DFT results

crystal & system & theory & remark & initial-state part of the C 1s shift (relative to C bonded to 3 H and F in gaseous CH3F) [eV] \\
\hline
adsorbate-free Si(100) with buckled Si-Si dimers in a p(2×2) arrangement & C atom (bonded to 3 H and F) of intact adsorbed CH3F, coverage = 0.85/nm2 & r2SCAN ΔSCF on r2SCAN+rVV10 geometries & not checked against measurements & 1.65 \\